Simulation summary

Formula, System, Theory, Remark, Result
gas-phase reaction Hf(NMe2)3(NC4H8) → Hf(NMe2)3 + NC4H8, NC4H8: pyrrolidino, a collision-limit estimate on CCSD(T)//PBE0-D3(BJ), not checked against measurements, upper limit of log10 k∞ (k∞ in s⁻¹) at 200 °C -24.1; upper limit of log10 k∞ (k∞ in s⁻¹) at 300 °C -16.5; upper limit of log10 k∞ (k∞ in s⁻¹) at 400 °C -11.1
gas-phase reaction InBr3(PH3) → InBr3 + PH3, -, a collision-limit estimate on ωB97M(2)//PBE0-D3(BJ), not checked against measurements, upper limit of log10 k∞ (k∞ in s⁻¹) at 200 °C 10.0; upper limit of log10 k∞ (k∞ in s⁻¹) at 300 °C 11.2; upper limit of log10 k∞ (k∞ in s⁻¹) at 400 °C 12.1
gas-phase reaction B(NMe2)2(OiPr) → B(NMe2)(OiPr) + NMe2, -, a collision-limit estimate on ωB97M(2)//PBE0-D3(BJ), not checked against measurements, upper limit of log10 k∞ (k∞ in s⁻¹) at 200 °C -29.4; upper limit of log10 k∞ (k∞ in s⁻¹) at 300 °C -20.7; upper limit of log10 k∞ (k∞ in s⁻¹) at 400 °C -14.5
the gas-phase reaction Hf(NH2)2(NMe2)2 → Hf(NH2)2(NMe2) + NMe2, -, a collision-limit estimate on ωB97M-V//PBE0-D3(BJ), not checked against measurements, upper limit of log10 k∞ (k∞ in s⁻¹) at 200 °C -23.4; upper limit of log10 k∞ (k∞ in s⁻¹) at 300 °C -16.0; upper limit of log10 k∞ (k∞ in s⁻¹) at 400 °C -10.7
the gas-phase reaction Ti(NMe2)(OMe)3 → Ti(NMe2)(OMe)2 + OMe, -, a collision-limit estimate on PBE0-D3(BJ), not checked against measurements, upper limit of log10 k∞ (k∞ in s⁻¹) at 200 °C -22.9; upper limit of log10 k∞ (k∞ in s⁻¹) at 300 °C -15.6; upper limit of log10 k∞ (k∞ in s⁻¹) at 400 °C -10.4
gas-phase reaction InH3(C2H4) → InH3 + C2H4, -, a collision-limit estimate on PBE0-D3(BJ), not checked against measurements, upper limit of log10 k∞ (k∞ in s⁻¹) at 200 °C 11.9; upper limit of log10 k∞ (k∞ in s⁻¹) at 300 °C 12.5; upper limit of log10 k∞ (k∞ in s⁻¹) at 400 °C 12.9
gas-phase reaction VO(OH)3 → VO(OH)2 + OH, -, a collision-limit estimate on PBE0-D3(BJ), not checked against measurements, upper limit of log10 k∞ (k∞ in s⁻¹) at 200 °C -23.3; upper limit of log10 k∞ (k∞ in s⁻¹) at 300 °C -16.0; upper limit of log10 k∞ (k∞ in s⁻¹) at 400 °C -10.9
gas-phase reaction Ru(guan)2 → Ru(guan) + guan, "guan: N,N'-diisopropyl-2-dimethylamidoguanidinato", a collision-limit estimate on ωB97M(2)//PBE0-D3(BJ), not checked against measurements; a ground state's spin is unsure, upper limit of log10 k∞ (k∞ in s⁻¹) at 200 °C -28.0; upper limit of log10 k∞ (k∞ in s⁻¹) at 300 °C -19.3; upper limit of log10 k∞ (k∞ in s⁻¹) at 400 °C -13.2
gas-phase reaction BMe3(NH3) → BMe3 + NH3, -, a collision-limit estimate on ωB97M-V//PBE0-D3(BJ), not checked against measurements, upper limit of log10 k∞ (k∞ in s⁻¹) at 200 °C 12.8
the gas-phase reaction SbF3 → SbF2 + F, -, a collision-limit estimate on ωB97M-V//PBE0-D3(BJ), not checked against measurements, upper limit of log10 k∞ (k∞ in s⁻¹) at 200 °C -35.9; upper limit of log10 k∞ (k∞ in s⁻¹) at 300 °C -26.6; upper limit of log10 k∞ (k∞ in s⁻¹) at 400 °C -20.1
the gas-phase reaction Pb(OMe)2 → Pb(OMe) + OMe, -, a collision-limit estimate on ωB97M-V//PBE0-D3(BJ), not checked against measurements, upper limit of log10 k∞ (k∞ in s⁻¹) at 200 °C -10.8; upper limit of log10 k∞ (k∞ in s⁻¹) at 300 °C -5.7; upper limit of log10 k∞ (k∞ in s⁻¹) at 400 °C -2.2
gas-phase reaction BMe2(dmp) → BMe2 + dmp, dmp: 3-dimethylaminopropyl, a collision-limit estimate on PBE0-D3(BJ), not checked against measurements, upper limit of log10 k∞ (k∞ in s⁻¹) at 200 °C -28.7; upper limit of log10 k∞ (k∞ in s⁻¹) at 300 °C -19.8; upper limit of log10 k∞ (k∞ in s⁻¹) at 400 °C -13.5
the gas-phase reaction Mg(SH)2 → Mg(SH) + SH, -, a collision-limit estimate on ωB97M-V//PBE0-D3(BJ), not checked against measurements, upper limit of log10 k∞ (k∞ in s⁻¹) at 200 °C -21.9; upper limit of log10 k∞ (k∞ in s⁻¹) at 300 °C -15.1; upper limit of log10 k∞ (k∞ in s⁻¹) at 400 °C -10.4
gas-phase reaction Co(iPrCp)2 → Co(iPrCp) + iPrCp, -, a collision-limit estimate on r2SCAN-D4//PBE0-D3(BJ), not checked against measurements; a ground state's spin is unsure, upper limit of log10 k∞ (k∞ in s⁻¹) at 200 °C -21.4; upper limit of log10 k∞ (k∞ in s⁻¹) at 300 °C -13.9; upper limit of log10 k∞ (k∞ in s⁻¹) at 400 °C -8.6
gas-phase reaction Ru(PhEt)(tBu-dad) → Ru(PhEt) + tBu-dad, "PhEt: ethylbenzene, tBu-dad: 1,4-di-tert-butyl-1,4-diazabutadiene", a collision-limit estimate on ωB97M-V//PBE0-D3(BJ), not checked against measurements; the functionals disagree widely, upper limit of log10 k∞ (k∞ in s⁻¹) at 200 °C -12.1; upper limit of log10 k∞ (k∞ in s⁻¹) at 300 °C -6.2; upper limit of log10 k∞ (k∞ in s⁻¹) at 400 °C -2.1
the gas-phase reaction Ge(NMe2)3 → Ge(NMe2)2 + NMe2, -, a collision-limit estimate on CCSD(T)//PBE0-D3(BJ), not checked against measurements, upper limit of log10 k∞ (k∞ in s⁻¹) at 200 °C 8.3; upper limit of log10 k∞ (k∞ in s⁻¹) at 300 °C 10.2; upper limit of log10 k∞ (k∞ in s⁻¹) at 400 °C 11.5